Computed values

gaseous ZrCl4(py), name: tetrachloro(pyridine)zirconium by ωB97M-V//ωB97X-D3(BJ) → change in the cation's energy on relaxing from the neutral's geometry -0.92 eV, change in the anion's energy on relaxing from the neutral's geometry -0.39 eV
gaseous AuCl, name: gold monochloride by ωB97M-V//ωB97X-D3(BJ) → change in the cation's energy on relaxing from the neutral's geometry 0.00 eV, change in the anion's energy on relaxing from the neutral's geometry -0.13 eV
gaseous GeMe, name: methylgermanium by ωB97M-V//ωB97X-D3(BJ) → change in the cation's energy on relaxing from the neutral's geometry -0.07 eV, change in the anion's energy on relaxing from the neutral's geometry -0.06 eV
gaseous Ti(GeH3)Cl3, name: trichloro(germyl)titanium by ωB97M-V//ωB97X-D3(BJ) → change in the cation's energy on relaxing from the neutral's geometry (the cation is rearranged) -1.78 eV, change in the anion's energy on relaxing from the neutral's geometry -0.56 eV
gaseous MoH2F4, name: tetrafluorodihydridomolybdenum by ωB97M-V//ωB97X-D3(BJ) → change in the cation's energy on relaxing from the neutral's geometry (the cation is rearranged) -3.91 eV, change in the anion's energy on relaxing from the neutral's geometry -0.55 eV
gaseous Zn(allyl), name: (allyl)zinc by ωB97M-V//ωB97X-D3(BJ) → change in the cation's energy on relaxing from the neutral's geometry -0.09 eV, change in the anion's energy on relaxing from the neutral's geometry -0.10 eV
gaseous GeCl2(OH), name: dichloro(hydroxo)germanium by ωB97M-V//ωB97X-D3(BJ) → change in the cation's energy on relaxing from the neutral's geometry -1.24 eV, change in the anion's energy on relaxing from the neutral's geometry -1.07 eV
gaseous SiMe2(nBu), name: butyldimethylsilicon by ωB97M-V//ωB97X-D3(BJ) → change in the cation's energy on relaxing from the neutral's geometry -1.31 eV, change in the anion's energy on relaxing from the neutral's geometry -0.62 eV
gaseous TaI, name: tantalum monoiodide by ωB97M-V//ωB97X-D3(BJ) (remark: a ground state's spin is unsure) → change in the cation's energy on relaxing from the neutral's geometry -0.09 eV
gaseous MoO, name: molybdenum monoxide by ωB97M-V//ωB97X-D3(BJ) (remark: a ground state's spin is unsure) → change in the cation's energy on relaxing from the neutral's geometry -0.12 eV, change in the anion's energy on relaxing from the neutral's geometry -0.01 eV
gaseous Ga(SiCl3)Cl2, name: dichloro(trichlorosilyl)gallium by ωB97M-V//ωB97X-D3(BJ) → change in the cation's energy on relaxing from the neutral's geometry -0.77 eV, change in the anion's energy on relaxing from the neutral's geometry -1.15 eV
gaseous Fe(CO)2, name: dicarbonyliron by ωB97M-V//ωB97X-D3(BJ) → change in the cation's energy on relaxing from the neutral's geometry -0.30 eV
gaseous ZnMe(NSi2H6), name: (disilylamido)(methyl)zinc by ωB97M-V//ωB97X-D3(BJ) → change in the cation's energy on relaxing from the neutral's geometry -0.50 eV
gaseous TiH(NHMe)3, name: hydridotris(methylamido)titanium by ωB97M-V//ωB97X-D3(BJ) → change in the cation's energy on relaxing from the neutral's geometry (the cation is rearranged) -2.70 eV
gaseous CuO, name: copper monoxide by ωB97M-V//ωB97X-D3(BJ) → change in the cation's energy on relaxing from the neutral's geometry 0.01 eV
gaseous Sn(NEtMe), name: (ethylmethylamido)tin by ωB97M-V//ωB97X-D3(BJ) → change in the cation's energy on relaxing from the neutral's geometry -0.21 eV, change in the anion's energy on relaxing from the neutral's geometry -0.13 eV